First-principles data

r2SCAN meta-GGA run on W in Im-3m, Ar trapped at a vacancy, Ar next to 14 W (remark: rough, from a coarse k-mesh) finished: relaxation volume = 1.6 Å³
r²SCAN+rVV10 run on a-GaF3, ligand transfer F* + SiCl2(CH3)2 → Cl* + SiFCl(CH3)2, which hands Cl to a top Ga atom (originally bonded to 5 F), surface area of 1.39 nm² per cell (remark: not checked against measurements; one site of one small amorphous model) finished: energy of the most strongly bound state found (relative to the separated reactants) = -1.46 eV, reaction energy (from the most strongly bound state found to the separated products) = 0.63 eV
PBEsol on HSE06 geometries run on sinoite (Si2N2O), antisite O on the N sublattice next to a F-on-O substitution, charge +1, spin 1/2, about C1 symmetry, nucleus: Si with 2 N at 1.71 Å and 1 O at 1.86 Å, with the most spin (remark: this charge is never the stable one; the isotropic part lacks core polarization) finished: isotropic ²⁹Si hyperfine coupling a = -1313 MHz, axial ²⁹Si hyperfine coupling b (A∥ = a + 2b) = -52.8 MHz
RPBE-D3//r²SCAN+rVV10 run on Cl2/Si(111):Cl, with each top-layer Si bonded to a single Cl, molecular adsorbate, areal density 0.87 nm⁻² (remark: not checked against measurements) finished: adsorption energy (negative if bound) = -0.14 eV
LDA on r²SCAN+rVV10 geometries run on t-HfO2 (101) slab in vacuum (P42/nmc, 6 cation layers), indexed on a 3.6 × 3.6 × 5.2 Å cell, with 2 H2O taken up on each face, doped with 2 N for O and 1 O vacancy per 45 Å² cell, dopants in the outermost cation layer at the face with the lower vacuum level before doping (remark: not checked against measurements; the doped film is only metastable; sensitive to the arrangement of H) finished: change on doping in the vacuum-level step (face with the higher vacuum level before doping minus face with the lower vacuum level before doping) = 0.33 eV
optB88-vdW//rev-vdW-DF2 run on dissociation of adsorbed HF into F* and H* on Rh(111) at a F precoverage of 11.9 nm⁻², in-plane cell area 1.01 nm² (remark: the same calculation in rev-vdW-DF2 missed its lab check on clean surfaces' barriers; an adsorbed state may be short-lived; the barrier may be too high, as the path starts above the reactants' lowest state; a lower path, on which other bonds change too, may exist; only an estimate, as no saddle converged) finished: activation barrier from the adsorbed reactant = 2.61 eV
DD-r²SCAN run on monoclinic ZnGaInO4 in P2/m, Li-on-Zn substitution next to a Li-on-Zn substitution, no cation disorder, net spin moment 0 μB in charge state 0 and 1 μB in charge state -1, charge state -1 being a metastable configuration (remark: one vibration describes it poorly; from an extrapolated curve; such values missed their lab check) finished: Huang Rhys factor (charge 0, from the geometry of charge -1) = 30, Huang Rhys factor (charge -1, from the geometry of charge 0) = 110
r²SCAN on r²SCAN+rVV10 geometries run on amorphous La2Si2O7, one N2 molecule, at one cell's lowest site, centred 1.54 Å from the nearest atom of the undisturbed glass, closest contact N to La 2.73 Å (remark: not checked against measurements; a learned potential made the glass; bonds of the glass change) finished: solution energy (from the free gas, negative if bound) = 0.68 eV
HSE06 hybrid DFT run on c-In2O3, F-on-O substitution next to a C-on-O substitution, charge 0, spin 1/2, about C1 symmetry, nucleus: O with 4 In at 2.14 to 2.33 Å, 2.79 Å from the atom with the most spin (remark: this charge is never the stable one) finished: principal ¹⁷O hyperfine value (smallest in size) = -28.0 MHz, principal ¹⁷O hyperfine value (middle in size) = -28.5 MHz, principal ¹⁷O hyperfine value (largest in size) = -75.0 MHz, core-polarization part of the isotropic ¹⁷O hyperfine coupling = 12.9 MHz
r²SCAN+rVV10 run on pristine Cu(111) slab, band of the skeletal bend at C bonded to Mo and O (mixed with the skeletal bend at Mo bonded to five C and four Cu; the highest in wavenumber of 3 such; 3 modes per cell) at the reacting site after the step Mo(CO)6 → Mo(CO)5* + CO*, in-plane cell area of 0.9 nm² (remark: not checked against measurements; the product may have lower forms) finished: infrared intensity (per cell, field normal to the surface) = 59 km/mol
B3LYP-D4/C-PCM run on transition state in the aqueous cleavage of the Ge-O bond of Ge(SiH3)3-OH (a cluster model of SiGe) by H3PO4, 3 further explicit waters, etchant at 1 mol/L, direct path with no adduct; at this point: Ge-O forms, Ge-O breaks and 2 H transfers finished: Ge-O distance (bond to the leaving group) = 1.916 Å, magnitude of the imaginary frequency = 523 cm-1, Ge-O distance (forming bond) = 2.683 Å, angle between the forming bond and the bond to the leaving group = 176 degrees
HSE06-D3(BJ)//r²SCAN+rVV10 run on (10-10) face of α-quartz SiO2 carrying 7.6 vicinal silanol groups per nm², etch step (*O)2Si(OH)2 + H2O(g) + H2O(g) → (*O)Si(OH)3 + *OH + H2O(g) (H2O breaking the Si-O back bond, with a second H2O as the proton's relay; once the site has reacted with 1 H2O), simulation cell of 1.31 nm² finished: calculated gap of the thin slab with its surface states (before the step) = 7.45 eV, highest occupied level of the slab (before the step, relative to vacuum) = -9.45 eV, lowest unoccupied level of the slab (before the step, relative to vacuum) = -2.00 eV, calculated gap of the thin slab with its surface states (at the transition state) = 6.79 eV, calculated gap of the thin slab with its surface states (after the step, with any gaseous product gone) = 7.36 eV, highest occupied level of the slab (after the step, with any gaseous product gone, relative to vacuum) = -8.79 eV
ωB97X-D3(BJ) run on gaseous W(OSi(NH2)3)Cl4 finished: dipole moment = 7.65 D
HSE06 + transition-state theory with r²SCAN prefactors run on H interstitial in amorphous In-Ga-Zn-O (In:Ga:Zn = 2:2:1), 168-atom cell, configuration 8 (remark: a learned potential made the glass; the activation energy is too high, to judge by measurements) finished: activation energy of the defect's diffusivity (charge +1, 100 to 400 °C) = 1.00 eV, log10 of the diffusivity's Arrhenius prefactor in cm²/s (charge +1, 100 to 400 °C) = -1.7
r2SCAN meta-GGA run on O interstitial near where Al2O3 meets the (0001) face of GaN, 3.2 Å into the GaN from interface 1, the Ga face, (0001), of GaN against Al2O3, bonded to 4 Ga at charge +2, bonded to 2 Ga + 1 N at charge 0 (remark: one site in one model; shallow levels aren't counted; includes a wider rearrangement of the stack; the defect moves or rebonds away from this site) finished: stable charge with the Fermi level at the VBM of GaN = 2 e, stable charge with the Fermi level at the CBM of GaN = 0.00 e
HSE06 hybrid DFT run on HfZrO4 in Pc, La on Zr's site next to Ti on Hf's site, an ordered alloy, in its lowest form at each charge (remark: not checked against measurements) finished: relaxation volume (charge -1, Fermi level at the valence band top) = 10.0 Å³, relaxation volume (charge -1, Fermi level at the conduction band bottom) = 8.3 Å³, slope of the formation energy with tensile biaxial strain in the (001) plane (charge -1, Fermi level at the valence band top) = -180 meV/%, slope of the formation energy with tensile strain under uniaxial stress along [100] (charge -1, Fermi level at the valence band top) = -34 meV/%
DFT (PBEsol) run on polar o-ZrO2 with 12.5% of the cations replaced by Sc and 3.12% of the O sites left vacant as compensation, (001)-oriented film, ε = +2% (biaxial), one Zr28Sc4O62 special quasirandom structure, monodomain, x1 along the long cell axis, x3 along P referenced to fluorite (remark: not checked against measurements) finished: elastic constant C11 = 235 GPa, elastic constant C22 = 325 GPa, elastic constant C33 = 340 GPa, elastic constant C23 = 103 GPa, elastic constant C13 = 75 GPa, elastic constant C12 = 66 GPa
DFT-LDA run on CaTiO3 perovskite, Ca site shared with 1 Bi and 1 K per 8 formula units, most stable configuration found, fully relaxed, Pm symmetry, pseudocubic a ≤ b ≤ c, clamped single-domain values at 0 K (remark: the same calculation in r2SCAN+rVV10 missed its lab check; the perovskite cell's tilts and polarity may come from its cation order; functionals give different space groups; seems to include a switch that may be irreversible; the cell is polar, so this may be a frozen ferroelectric's response; r2SCAN+rVV10 overestimates undoped CaTiO3's permittivity) finished: permittivity between fields of ±1 MV/cm (along b) = 290, polarization induced by 1 MV/cm (along b, in the stiffer sense) = 9.10 μC/cm², energy density stored at 1 MV/cm (along b, in the stiffer sense) = 4.20 J/cm³, polarization induced by 1 MV/cm (along b, in the softer sense) = 42.13 μC/cm², energy density stored at 1 MV/cm (along b, in the softer sense) = 4.82 J/cm³
ωB97M-V/SMD//B3LYP-D4 run on aqueous cleavage of the Si-O bond of Si((CH2)3NH2)(OH)2-OSiH3 (a cluster model of a low-k film or a silane's monolayer) by acid hydrolysis with H3O⁺, microsolvated by 3 extra waters, 1 mol/L etchant, associative route (remark: this method missed its lab check; a structure keeps a stray imaginary mode) finished: Gibbs energy of the first transition state relative to the separated reactants (Si-O forms, 25 °C) = 19.3 kJ/mol
DD-PBE0 on HSE06 geometries run on monoclinic ZrO2 in P21/c, Hg on Zr's site, charge -1, spin 1/2, about C1 symmetry, nucleus: Zr with 7 O at 2.01 to 2.33 Å, 4.67 Å from the atom with the most spin (remark: this charge is never the stable one) finished: quadrupole coupling eQVzz/h of ⁹¹Zr = 21.0 MHz, net spin on the atom (in its Voronoi cell) = 0.004 electrons
B3LYP-D4/C-PCM run on hydrolysis of the Ge-Ge bond in Ge(GeH3)(OH)2-GeH3 (a cluster model of germanium) in aqueous solution, in neat water with 4 additional explicit waters, associative route (remark: this method missed its lab check; ωB97M-V's barriers for Ge and SiGe are far above those from measured etch rates) finished: Gibbs energy rise at 25 °C (between the two points that set ωB97M-V's barrier) = 137.4 kJ/mol
r²SCAN+rVV10 run on otherwise clean InP(111)A (2×2), reaction AsH3(g) + Cl* → AsH2* + HCl(g) (exchange with a surface group; the molecule's H atom bonds to the surface group's Cl atom, and the rest of the molecule stays on the surface) at a surface In atom, H bonded to a neighbouring P, A = 1.80 nm² per cell finished: zero-point correction to the adsorption energy before reaction = 0.05 eV, zero-point correction to the reaction energy (from the separated reactants to the separated products) = -0.03 eV
HSE06 (relaxed in HSE06) run on F_O in amorphous In-Ga-Zn-O (In:Ga:Zn = 1:4:1), on a threefold-coordinated O site with Ga (1.81, 1.87 Å) and Zn (1.94 Å) neighbors in the pristine host (remark: a learned potential made the glass; not checked against measurements; one site in one model) finished: Fermi level, counted upwards from the conduction band minimum, at which the ion takes two electrons and parts into a neutral O vacancy and a distant ion (charge +1) = 0.22 eV
r²SCAN+rVV10 run on one Co atom adsorbed on two Ru monolayers grown pseudomorphically on Pt(111) (remark: this method missed its lab check on metal adatoms; the added element's arrangement is assumed) finished: adsorption energy from the free atom (negative if bound) = -3.974 eV
r²SCAN+rVV10 run on layered hexagonal (held flat) ZnO with Be on 25% of the cation sites, clamped to the wurtzite phase's (0001) plane at +2% biaxial strain, one quasi-random Zn36Be12O48 cell finished: volume per cation site = 20.58 Å³, c/a ratio = 1.520, mean in-plane stress (positive if tensile) = -4.7 GPa
RPBE + harmonic transition-state theory on rescaled r²SCAN geometries and vibrations run on cubic CoSi2 in Fm-3m, interstitial O diffusion, p(O2) = 1 bar, dilute-solution approximation, compound formation neglected (remark: not checked against measurements; one saddle of the network is mostly a move of host atoms, with an assumed prefactor; one hop wasn't confirmed by a DFT saddle, so a barrier may be higher; beyond the dilute limit, so only a formal value) finished: log10 of the permeability in atoms/(m s) (100 °C) = 12.8, log10 of the permeability in atoms/(m s) (400 °C) = 15.3, log10 of the permeability in atoms/(m s) (800 °C) = 16.5
r2SCAN meta-GGA run on amorphous GaZnO_x (Ga/Zn = 1/1), Ga atom (bonded to 4 O; 3.84 Å from the defect) at an O vacancy holding one H (charge +1; as H on metal; the missing O was bonded to 1 Ga and 2 Zn; nearest metals Ga at 1.7 Å, Zn at 2.0 Å, Zn at 2.2 Å, Zn at 2.9 Å and Zn at 3.8 Å) (remark: not checked against measurements; a learned potential made the glass; without the cell's charged background, about 0.2 eV higher per unit of positive charge; with the core hole its sign may differ) finished: initial-state Ga 1s binding-energy shift (relative to its element's mean in the defect-free film) = 0.40 eV, initial-state Ga 1s binding-energy shift (relative to the same atom without the defect) = 0.16 eV
harmonic transition-state theory on rev-vdW-DF2 run on IrCl(CO)3* → Ir(CO)3* + Cl* on Ir(111) precovered with 3.9 C2H5/nm², in-plane cell area 1.03 nm² (remark: this method missed its lab check on clean surfaces' barriers; the layer rearranges into a higher form than its reference, and a lower one may exist; an adsorbed state may be short-lived; it may split as it lands; the saddle has no imaginary mode on a rigid slab; may be too fast, as any rise to the separated fragments isn't counted) finished: log10 of the forward rate constant in s⁻¹ (200 °C) = 9.0, log10 of the forward rate constant in s⁻¹ (300 °C) = 9.6, log10 of the forward rate constant in s⁻¹ (400 °C) = 10.0
rev-vdW-DF2//r²SCAN+rVV10 run on bare amorphous Al2O3, etch step (*Br)(*O)(*OH)2AlBr2 → the surface without it + AlBr3(g) (AlBr3 leaving; once the site has reacted with 3 HBr), at the Al that starts bonded to O at 1.86, O at 1.92, O at 1.96, Br at 2.42, Br at 2.60 and Br at 2.65 Å, whose 1.92 Å bond breaks, whose 1.86 Å bond breaks, whose 1.96 Å bond breaks, 1.11 nm² cell (remark: not checked against measurements; one patch of a glass that a learned potential made; the products lie above the transition state; the saddle covers only part of the step; the saddle may be that of another motion) finished: activation barrier = 1.00 eV, overall barrier (largest rise from any state to a later one, desorption included) = 2.49 eV
r²SCAN with a full core hole run on amorphous GaZnO_x (Ga/Zn = 5/1), O atom (neighbours Ga at 1.85 Å (which has 4 O), Ga at 1.91 Å (5 O), Ga at 1.95 Å (5 O)), quenched sample no. 5, free of defects, convolved with a 1 eV broadening function, energies calibrated on the observed peak of ZnO (remark: such values missed their lab check; a learned potential made the glass) finished: onset of the O K-edge absorption (where the cross-section reaches 0.25 Mb) = 532.90 eV, centroid of the O K-edge absorption (over 528 to 548 eV) = 539.05 eV, peak energy of the O K-edge absorption (1st of 3 peaks) = 534.9 eV, peak energy of the O K-edge absorption (2nd of 3 peaks) = 542.6 eV, peak energy of the O K-edge absorption (3rd of 3 peaks) = 544.6 eV
HSE06 hybrid DFT run on C-type Y2O3, Si-on-Y substitution next to an Al-on-Y substitution, ground-state configuration in each charge state (remark: not checked against measurements) finished: lowest principal value of the elastic dipole (positive if it expands the crystal) (charge -1, Fermi level at the valence band top) = -11.2 eV, middle principal value of the elastic dipole (positive if it expands the crystal) (charge -1, Fermi level at the valence band top) = -6.3 eV, highest principal value of the elastic dipole (positive if it expands the crystal) (charge -1, Fermi level at the valence band top) = -4.3 eV
binary-encounter-Bethe (BEB) theory on Hartree-Fock orbitals with an ωB97M-V threshold run on gaseous La(NH2)(OEt)2, name: amidodiethoxolanthanum (remark: not checked against measurements) finished: total electron-impact ionization cross section at 70 eV = 21.9 Å², total electron-impact ionization cross section at 100 eV = 21.6 Å², total electron-impact ionization cross section at 200 eV = 17.5 Å², total electron-impact ionization cross section at 500 eV = 10.4 Å², total electron-impact ionization cross section at 1000 eV = 6.32 Å²